reaction chain-C6* → CCCC* + C2* on Ni-terminated δ-Ni2Si(100) (axes b < a < c), chain-C6: a chain of bare carbon atoms by optB88-vdW//rev-vdW-DF2 (remark: not checked against measurements) → reaction energy (each species adsorbed separately) 0.59 eV
a-SiOₓ (x = 1.5, Si<sub>44</sub>O<sub>66</sub> model), reaction Si-O + HF → Si-F + H-O of one molecule with one Si-O bond, one typical site, bond length 1.63 Å, attacked Si bound to 3 O and 1 Si, leaving O bound to 2 Si with a bond angle of 146° by r2SCAN on r2SCAN+rVV10 geometries (remark: the same calculation in r2SCAN+rVV10 missed its lab check on reaction energies; the glass is a bond-switching model) → reaction energy (from the free gas and the empty glass, negative if favourable) 0.26 eV
reaction Ru(EtCp)(dmpd)* + O* → Ru(CH3C(CH)CHC(CH2)CH3)(EtCp)* + OH* on Ru(0001), dmpd: 2,4-dimethylpentadienyl by RPBE//rev-vdW-DF2 (remark: this method puts whole depositions too far uphill; an adsorbed state has a lower form, perhaps behind a barrier) → reaction energy (each species adsorbed separately) -1.31 eV
H<sub>2</sub>O(ads) → OH(ads) + H(ads) on Mo(110) at a Br precoverage of 6.2 nm⁻², slab cell with a surface area of 1.12 nm² by RPBE//rev-vdW-DF2 (remark: not checked against measurements) → reaction energy (each species adsorbed separately) -0.94 eV
amorphous Zr2Al2O7, reaction Zr-O + HF → Zr-F + H-O of one molecule with one Zr-O bond, at one 2.12 Å bond picked for a low transition state, with the attacked Zr bonded to 6 O, and the leaving O to 2 Al and 1 Zr at angles of 108° and 130° to the bond by r2SCAN+rVV10 (remark: this method missed its lab check on reaction energies; a learned potential made the glass; other bonds change too; the search is unsure in glasses with a metal; the molecule falls apart with no barrier; the attacked bond doesn't fully break) → reaction energy (from the free gas and the empty glass, negative if favourable) -1.05 eV
methylated amorphous SiO2 (a model of SiOCH), with 2.8 Si-CH3 and 1.4 OH per nm², reaction O-H* + SiH2(NEt2)2 → O-SiH(NEt2)2* + H2 (SiH2(NEt2)2 = bis(diethylamino)silane), 1.45 nm² cell by HSE06-D3(BJ)//r2SCAN+rVV10 (remark: not checked against measurements; one patch of a glass that a learned potential made; the slab may have a lower form) → reaction energy (from the separated reactants to the adsorbed products) -1.93 eV, reaction energy (from the separated reactants to the separated products) -1.85 eV, desorption energy of the gaseous product 0.08 eV
the reaction CH3O* → CH3* + O* on Al/Rh-terminated RhAl(110) by RPBE//rev-vdW-DF2 (remark: not checked against measurements) → reaction energy (each species adsorbed separately) -0.17 eV
amorphous Si<sub>3</sub>N<sub>4</sub> film surface with NH<sub>2</sub> and NH site densities of 4.3 and 4.3 nm⁻², respectively, reaction NH2* + tBuCOOH → O2CtBu* + NH3 (tBuCOOH = pivalic acid), in-plane cell area 1.16 nm² by r2SCAN+rVV10 (remark: not checked against measurements; its edge-sharing tetrahedra may be unusually reactive; one patch of a glass that a learned potential made; the slab has a lower form) → reaction energy (from the separated reactants to the adsorbed products) -1.08 eV, reaction energy (from the separated reactants to the separated products) -0.66 eV, reaction energy (from the separated reactants to the separated products, with the surface annealed) -0.81 eV, desorption energy of the gaseous product 0.42 eV
hydroxylated (-111) surface of monoclinic ZrO<sub>2</sub>, with 4.5 bridging OH groups per nm², reaction HfCl4 → HfCl3* + Cl*, in-plane cell area 1.33 nm² by r2SCAN+rVV10 (remark: not checked against measurements; the product is barely a minimum) → reaction energy (from the separated reactants to the adsorbed products) -2.12 eV
CH<sub>3</sub>CO* → CH<sub>3</sub>C* + O* on Ir(211) by r2SCAN+rVV10//rev-vdW-DF2 (remark: not checked against measurements) → reaction energy (each species adsorbed separately) -0.37 eV
bare Pt(111) slab, reaction EtOH → C2H5O* + H* (by C-H scission; EtOH = ethanol), in-plane cell area 1.07 nm² by RPBE//r2SCAN+rVV10 (remark: not checked against measurements; its electronic state is in doubt) → reaction energy (from the separated reactants to the adsorbed products, with the surface annealed) 0.01 eV
Si(100)-(2×1) passivated with one Cl per dimer atom (two per dimer), etch step (*Ge)2(*GeCl)SiCl + Cl(g) → (*Ge)2SiCl2 + *GeCl• (Cl• breaking the Si-Ge dimer bond, from the Si side; Ge in place of three of the site's Si neighbours), 1.18 nm² slab cell by rev-vdW-DF2//r2SCAN+rVV10 (remark: not checked against measurements; other bonds change too; without the halogen atom's spin-orbit coupling) → reaction energy (from the separated reactants to the product) -1.70 eV
reaction Al(hfac)* → Al* + hfac* on Rh(211), hfac: hexafluoroacetylacetonate by RPBE//rev-vdW-DF2 (remark: this method puts whole depositions too far uphill) → reaction energy (each species adsorbed separately) 1.49 eV
the reaction IrF6* + AlI3* → IrF5* + AlFI3* on Al/Ir-terminated IrAl(110) by RPBE//rev-vdW-DF2 (remark: this method puts whole depositions too far uphill; the surface itself rearranges; a bond is so stretched that an adsorbate may be little more than its pieces) → reaction energy (each species adsorbed separately) -2.96 eV
SiCl<sub>2</sub>OH(ads) → SiClOH(ads) + Cl(ads) on Si-terminated tetragonal WSi<sub>2</sub>(112) by rev-vdW-DF2 (remark: not checked against measurements) → reaction energy (each species adsorbed separately) -0.27 eV
bare Cu(111), reaction [C4H9S]* + Hf(NEtMe)4 → NEtMe* + [C4H9S]Hf(NEtMe)3* (Hf(NEtMe)4 = tetrakis(ethylmethylamido)hafnium) at a full inhibitor layer of butanethiol (bound by BuSH → C4H9S* + ½ H2; 6.1 per nm²), less one molecule per cell,, 1.48 nm² cell by r2SCAN+rVV10 (remark: not checked against measurements; a product has no bond to the surface, and might desorb; a surface atom is drawn up, over an unknown barrier) → reaction energy (from the separated reactants to the adsorbed products) 1.96 eV